compound & symmetry & system & functional & remark & result \\
\hline
monoclinic Hf$_2$TiNbSi$_8$ & #6 & point defect $\mathrm{Ta_{Hf}}$ (site 1 of 2), 1/4 substitution & rev-vdW-DF2 & doubtful: it includes the strain energy of another functional's geometry & substitution energy 1.12 eV \\
hexagonal CaPt$_4$Al$_6$ & #187 & point defect $\mathrm{Hg_{Al}}$ (5-fold site), 1/18 substitution & MACE-MPA-0 (machine-learned potential) & - & substitution energy 1.95 eV \\
NiRhF6 & R-3 & O substituting for F, 16.7% O & r2SCAN & doubtful: the run may have ended in a false, metastable or unconverged electronic or spin state & net spin moment of the cell 2 μB \\
monoclinic NiWO$_4$(010) surface & #14 & 7.0 Å thick layer & r2SCAN & - & ionization potential 7.36 eV \\